Calculated properties

Q: What does transition-state theory on rev-vdW-DF2//r²SCAN+rVV10 give for tetrakis(dimethylamido)hafnium adsorbed on a full inhibitor layer of diethyl sulfide (bound by Et2S → C2H5S* + C2H5*; 2.7 per nm²), less one molecule per cell, on clean tungsten (110) surface (in-plane cell area 1.48 nm²) (remark: not checked against measurements; with estimated vibrations)?
A: The activation energy of non-dissociative desorption at 250 °C (Arrhenius) is 0.69 eV, the lg(k_des/s⁻¹), molecular desorption, T = 150 °C is 10.9 and the lg(k_des/s⁻¹), molecular desorption, T = 250 °C is 12.5.

Q: What does transition-state theory on rev-vdW-DF2//r²SCAN+rVV10 give for (ethylcyclopentadienyl)(pyrrolyl)ruthenium adsorbed on amorphous Al2O3 with 7.2 OH per nm² (1.11 nm² cell) (remark: not checked against measurements; one patch of a glass that a learned potential made; the slab has a lower form)?
A: The activation energy of non-dissociative desorption at 250 °C (Arrhenius) is 1.71 eV, the lg(k_des/s⁻¹), molecular desorption, T = 150 °C is -1.4, the lg(k_des/s⁻¹), molecular desorption, T = 250 °C is 2.6, the lg(k_des/s⁻¹), molecular desorption, T = 350 °C is 5.2 and the lg(k_des/s⁻¹), molecular desorption, T = 450 °C is 7.1.

Task: estimate the transition-state theory on rev-vdW-DF2//r²SCAN+rVV10 result for tetrakis(dimethylamido)hafnium adsorbed on Ru(0001) + (2×2)-O_hcp at θ = 1/4 (in-plane cell area 1.01 nm²) (remark: not checked against measurements; crowded by its periodic images).
Answer: activation energy of non-dissociative desorption at 250 °C (Arrhenius) 2.50 eV, lg(k_des/s⁻¹), molecular desorption, T = 150 °C -6.0, lg(k_des/s⁻¹), molecular desorption, T = 250 °C -0.2, lg(k_des/s⁻¹), molecular desorption, T = 350 °C 3.6 and lg(k_des/s⁻¹), molecular desorption, T = 450 °C 6.4

Task: estimate the transition-state theory on HSE06-D3(BJ)//r²SCAN+rVV10 result for bis(cyclopentadienyl)dimethylhafnium adsorbed on hydroxylated m-ZrO2(-111) surface (4.5 bridging OH/nm²) (in-plane cell area 1.33 nm²) (remark: not checked against measurements; includes a rearrangement of the surface).
Answer: activation energy of non-dissociative desorption at 250 °C (Arrhenius) 1.27 eV, lg(k_des/s⁻¹), molecular desorption, T = 150 °C 2.8, lg(k_des/s⁻¹), molecular desorption, T = 250 °C 5.8, lg(k_des/s⁻¹), molecular desorption, T = 350 °C 7.7 and lg(k_des/s⁻¹), molecular desorption, T = 450 °C 9.1